AlNiIrZr (F4̄3m, no. 216), Tl_Al center, 1 in 8 by PBEsol → substitution energy 1.94 eV